Computed values

Crystal  System  Functional  Remark  Result
clean Cu(111)  ordered monolayer of the phosphonic acid C11H23O3P (R-PO(OH)2 → RPO3H* + ½ H2, R = undec-10-enyl), grafting density 5.21 molecules/nm², 2 per simulation cell  BEEF-vdW on rev-vdW-DF2 geometries  this kind of calculation missed its lab check; such changes were mostly too negative  work function change upon coating -0.53 eV
OH-terminated α-Al2O3(0001) with a bridging OH density of 15.3 nm⁻²  ordered monolayer of the silanetriol C2H8O3Si (O-H* + R-Si(OH)3 → O-Si(OH)2R* + H2O, R = ethyl), grafting density 5.11 molecules/nm², 1 per simulation cell  BEEF-vdW on rev-vdW-DF2 geometries  this kind of calculation missed its lab check; such changes were mostly too negative; the silanes aren't cross-linked  coating-induced work function change Δφ from the vacuum level shift under flat-band conditions 1.01 eV